Calculated properties

Calculations on Mn2PtZn (No. 216) with r2SCAN yield a volume of 14.4 Å³ per atom.

Calculations on Sr2Pt3Ga5 (No. 72) with r2SCAN yield a volume of 19.6 Å³ per atom.